{"compound": "Mn2Fe3Co2", "system": "(110) film, about 11 Å thick (on the ordered crystal's own axes)", "method": "DFT-PBEsol", "work function Φ [eV]": 4.8}
{"compound": "Ti5In2Bi", "space_group": "I4/mmm", "system": "(100) surface, 10.4 Å film", "method": "DFT-r2SCAN", "work function Φ [eV]": 4.1}
{"compound": "trigonal HfZrVS6", "space_group": "P312", "system": "freestanding sheet, 2-layer", "method": "r2SCAN+D3(BJ)", "work function Φ [eV]": 6.3}
{"compound": "platinum monosilicide", "system": "(100) slab, thickness ≈ 8 Å", "method": "DFT-PBEsol", "work function Φ [eV]": 5.0}
{"compound": "Ag4Cu", "system": "(001) film, about 9 Å thick ({111} on the underlying cubic axes), with Zn for the outermost Ag", "method": "DFT-HSE06", "work function Φ [eV]": 4.4}
{"compound": "tetragonal Ti6RuFe", "space_group": "I4/mmm", "system": "(100) surface, 10.6 Å thick film", "method": "N12", "work function Φ [eV]": 3.8}
{"compound": "tetragonal Nb2Au", "space_group": "P4/nmm", "system": "(100) surface, 5.0 Å thick film", "method": "HISS+SOC", "work function Φ [eV]": 3.8}
{"compound": "tetragonal Tb2Ni2Sn", "space_group": "P4/mbm", "system": "(100) surface, 3.6 Å thick film", "method": "DFT-r2SCAN", "work function Φ [eV]": 2.8}
{"compound": "HfVS2Se2", "space_group": "Cm", "system": "sheet, 1 layer", "method": "DFT (LDA)", "remark": "doubtful", "work function Φ [eV]": 5.8}
{"compound": "monoclinic Rh5NiIn6", "space_group": "P2/m", "system": "(001) surface, 6.8 Å thick film", "method": "DFT-HSE06", "remark": "doubtful: the k-mesh, or the interpolation on it, may be too coarse", "work function Φ [eV]": 4.7}
{"compound": "hexagonal YAgAl", "space_group": "P-62m", "system": "(10-10) surface, 6.2 Å thick film", "method": "r2SCAN+SOC", "work function Φ [eV]": 3.0}
{"compound": "monoclinic Ca6O5F", "space_group": "C2/m", "system": "(010) surface, 10.1 Å thick film", "method": "r2SCAN+D3(BJ)", "work function Φ [eV]": 3.0}
{"compound": "Fe4Co3", "space_group": "R-3m", "system": "(0001) surface, 5.7 Å film", "method": "r2SCAN+rVV10", "remark": "doubtful", "work function Φ [eV]": 4.2}
{"compound": "La3Ni4Si2", "space_group": "C2/m", "system": "(010) surface, 8.0 Å film", "method": "DFT-r2SCAN", "work function Φ [eV]": 3.4}
{"compound": "tetragonal U2Pt2In", "space_group": "P4/mbm", "system": "(100) surface, 7.7 Å thick film", "method": "PBEsol+SOC", "remark": "not the ground state", "work function Φ [eV]": 3.5}
{"compound": "hexagonal Y3NiIn5", "space_group": "P-62m", "system": "(10-10) surface, 12.8 Å thick film", "method": "DFT-PBEsol", "work function Φ [eV]": 3.7}